Computed values

Within r2SCAN+SOC, TlPS3(110) surface (Immm, orthorhombic) (slab thickness = 20.5 Å) is found to have an electron affinity (EA) of 3.75 eV.
Within vdW-DF2, Na3Sr2CaSb2Bi(010) surface (Amm2, orthorhombic) (slab thickness = 7.0 Å) is found to have an electron affinity (EA) of 3.22 eV.
Within rVV10, a sheet of Sn5S8Se2 (C2/m) (2 layers) is found to have an electron affinity (EA) of 5.54 eV.
Within HSE, CsRbPdS2(010) surface (Imm2, orthorhombic) (slab thickness = 11.0 Å) is found to have an electron affinity (EA) of 3.03 eV.
Within SOGGA, Cd4HgS4Se(010) surface (Cm, monoclinic) (slab thickness = 4.2 Å) is found to have an electron affinity (EA) of 3.87 eV.
Within GGA-PBEsol, In2Ga3As4Sb(100) surface (I-4m2, tetragonal) (slab thickness = 4.2 Å) is found to have an electron affinity (EA) of 3.96 eV.
InGaTe2(101) surface (I4/mcm, tetragonal) (slab thickness = 7.8 Å) was studied in HISS, where its electron affinity (EA) equals 3.86 eV.
Rb2Cd2OSe2(010) surface (C2/m, monoclinic) (slab thickness = 10.6 Å) was studied in r2SCAN+D4, where its electron affinity (EA) equals 2.82 eV.
A sheet of TeSe2 was studied in HISS, where its electron affinity (EA) equals 3.55 eV.
orthorhombic V2O5(100) surface (Pmmn, orthorhombic) (slab thickness = 5.3 Å) was studied in HSE, where its electron affinity (EA) equals 5.27 eV. Experiment gives V2O5 (Pmmn) an electron affinity of 6.46 eV.
Within HSE, Ra2TeF2(100) surface (I4/mmm, tetragonal) (slab thickness = 8.9 Å) is found to have an electron affinity (EA) of 1.63 eV.
The (010) surface of InGaN2 (Pmc21) (11.6 Å film) was studied in r²SCAN, where its electron affinity (EA) equals 4.16 eV.
Mg2CdZnSe4(010) surface (Cm, monoclinic) (slab thickness = 4.2 Å) was studied in r²SCAN, where its electron affinity (EA) equals 3.23 eV.
Within r²SCAN, a two-dimensional (2D) nanosheet of Ge6SnSe8 is found to have an electron affinity (EA) of 4.70 eV.
CaCu2GeSe4(100) surface (I-42m, tetragonal) (slab thickness = 6.1 Å) was studied in GGA-PBEsol, where its electron affinity (EA) equals 3.88 eV.
Within r2SCAN+D3(BJ), a two-dimensional (2D) nanosheet of VPt3S2Se6 (Pm, monoclinic) (2 layers thick) is found to have an electron affinity (EA) of 5.30 eV.
InGa2AlO6(11-20) surface (R-3, rhombohedral) (slab thickness = 7.8 Å) was studied in HSE, where its electron affinity (EA) equals 4.52 eV.
A sheet of HfZrS2Se2 (Cm) (2 layers) was studied in rev-vdW-DF2 (remark: doubtful), where its electron affinity (EA) equals 5.39 eV.
Within GGA-PBEsol, SrGeSe3(001) surface (C2/m, monoclinic) (slab thickness = 4.7 Å) is found to have an electron affinity (EA) of 3.66 eV.
Mg3SSe2(010) surface (Immm, orthorhombic) (slab thickness = 10.7 Å) was studied in HISS, where its electron affinity (EA) equals 2.59 eV.
The (001) surface of Ba2In2O5 (C2/m) (11.9 Å film) was studied in r2SCAN+D3(BJ)-ATM, where its electron affinity (EA) equals 3.21 eV.
Within GGA-PBEsol, SmOF(010) surface (Pnma, orthorhombic) (slab thickness = 3.7 Å) is found to have an electron affinity (EA) of 5.03 eV.
Within r2SCAN+D3(BJ), a two-dimensional (2D) nanosheet of LaFI2 (P63/mmc, hexagonal) (2 layers thick) is found to have an electron affinity (EA) of 3.69 eV.
Tl5BiTe4(110) surface (C2/m, monoclinic) (slab thickness = 8.8 Å) was studied in DFT-LDA, where its electron affinity (EA) equals 3.79 eV.
A two-dimensional (2D) nanosheet of In8Te2Se3S3 was studied in DFT-LDA (remark: doubtful), where its electron affinity (EA) equals 4.47 eV.
Within GGA-PBEsol, RbAgI2(100) surface (I-4m2, tetragonal) (slab thickness = 4.5 Å) is found to have an electron affinity (EA) of 2.87 eV.
Within HSE, a neutral palladium-on-selenium antisite defect (Pd(Se)) in a sheet of PdSeO3 (40-atom supercell) (remark: doubtful) is found to have an electron affinity (EA) of 4.67 eV.
Within rev-vdW-DF2, a (010)-cut slab of BeZnTe2 (thickness ≈ 8 Å, indexed as {11-20} in the underlying hexagonal cell, Se substituted for the outermost Te) is found to have an electron affinity (EA) of 3.38 eV.
The (100) surface of In4AlP5 (I-4m2) (6.1 Å film) was studied in GGA-PBEsol, where its electron affinity (EA) equals 4.81 eV.
Within rev-vdW-DF2, Ga3Al2Sb5(100) surface (C2, monoclinic) (slab thickness = 14.5 Å) is found to have an electron affinity (EA) of 4.50 eV.
Within HSE, SrCa2N2(11-20) surface (P-3m1, trigonal) (slab thickness = 11.8 Å) is found to have an electron affinity (EA) of 1.75 eV.
The (010) surface of Al2Si2O7 (C2/m) (12.2 Å film) was studied in HSE, where its electron affinity (EA) equals 2.28 eV.